Computed values

Within DD-RSH-CAM, substitutional cobalt on the calcium site in cubic calcium fluoride (remark: this charge state isn't settled) is found to have a Co–F nearest-neighbour bond length for charge +3 of 1.77 Å, an off-center displacement of Co (charge state +3) of 0.40 Å, a Co–F nearest-neighbour bond length for charge +2 of 1.78 Å, an off-center displacement of Co (charge state +2) of 0.54 Å, a Co–F nearest-neighbour bond length for charge +1 of 1.84 Å and an off-center displacement of Co (charge state +1) of 0.20 Å.